First-principles data

1. HfMoSi2C4 (P3m1), (0001) biaxial strain, ε = +1%: SevenNet-l3i5 (machine-learned potential) (remark: without LO-TO splitting) maximum zone-center phonon frequency (no LO-TO splitting) 864 cm-1
2. D022 tantalum trialuminide, (001) biaxial strain, ε = +1%: r²SCAN (remark: without LO-TO splitting) maximum zone-center phonon frequency (no LO-TO splitting) 354 cm-1
3. RaAu2Br6 (Immm), keeping the RaAu2Cl6 lattice: PET-MAD-S 1.6 (machine-learned potential) (remark: without LO-TO splitting) maximum zone-center phonon frequency (no LO-TO splitting) 270 cm-1
4. BaCdW2O8 (I-4m2): PET-OMAD-S (machine-learned potential) (remark: without LO-TO splitting) maximum zone-center phonon frequency (no LO-TO splitting) 976 cm-1
5. ZnIn6SiN8 (P-42m): PET-MAD-S 1.6 (machine-learned potential) (remark: without LO-TO splitting) maximum zone-center phonon frequency (no LO-TO splitting) 754 cm-1
6. CuHg2BS4 (I-4), +1.5% strain along the [100] axis, no transverse cell relaxation: GGA-PBEsol (remark: without LO-TO splitting) maximum zone-center phonon frequency (no LO-TO splitting) 601 cm-1
7. MgNb2Ni3 (P4/mmm), +1.6% biaxial strain parallel to (001), zero out-of-plane strain: GGA-PBEsol (remark: without LO-TO splitting) maximum zone-center phonon frequency (no LO-TO splitting) 268 cm-1
8. In4GaSb5 (Imm2): PET-OMat-S (machine-learned potential) (remark: without LO-TO splitting) maximum zone-center phonon frequency (no LO-TO splitting) 187 cm-1
9. Mg2ZnAl (P6_3/mmc): PET-OMat-S (machine-learned potential) (remark: without LO-TO splitting) maximum zone-center phonon frequency (no LO-TO splitting) 279 cm-1
10. SrCaIr4Ge4 (Cmmm): GGA-PBEsol (remark: without LO-TO splitting) maximum zone-center phonon frequency (no LO-TO splitting) 269 cm-1
11. Ag3CuCl4 (I-42m), (100) biaxial strain, ε = +3.6%: GFN1-xTB (tight binding) (remark: without LO-TO splitting) maximum zone-center phonon frequency (no LO-TO splitting) 244 cm-1
12. Cs2ZnF5 (P4/mmm): MACE-MPA-0 (machine-learned potential) (remark: without LO-TO splitting) maximum zone-center phonon frequency (no LO-TO splitting) 445 cm-1
13. In4Al3As2Sb5 (R3m): GGA-PBEsol (remark: without LO-TO splitting) maximum zone-center phonon frequency (no LO-TO splitting) 343 cm-1
14. NiAu2Si (I-4m2): r²SCAN (remark: without LO-TO splitting) maximum zone-center phonon frequency (no LO-TO splitting) 179 cm-1
15. LaAlTe2 (Pm), uniaxial strain ∥ [001]: -3.6%: HSE (remark: without LO-TO splitting) maximum zone-center phonon frequency (no LO-TO splitting) 300 cm-1
16. BaLuO6Cl (P312): r²SCAN (remark: without LO-TO splitting) maximum zone-center phonon frequency (no LO-TO splitting) 683 cm-1